Simulation summary

Formula & Space group & Case & Theory & Electron effective mass [mₑ] \\
\hline
KNaZn3O4 & Cm & (001)-plane biaxial strain: +1.5% & DFT-r2SCAN & 0.29 \\
Cs2Li2HfS4 & C222 & - & DFT-HSE06 & 0.84 \\
titanite-type CaGe2O5 & C2/c & - & AM05 & 0.34 \\
C16H6S6 & C2/c & 0.5 GPa & r²SCAN+D3(BJ) & 2.74 \\